Simulation summary

[r2SCAN meta-GGA] AgBr₂Cl in P2₁/m, No. 11: formation energy = -0.30 eV per atom
[r2SCAN meta-GGA] Li3AuBi in P21/m: formation energy = -0.54 eV per atom
[r2SCAN meta-GGA] P2-sodium cobalt oxide: formation energy = -1.57 eV per atom
[r2SCAN meta-GGA] Hf3InN in Cmcm: formation energy = -0.96 eV per atom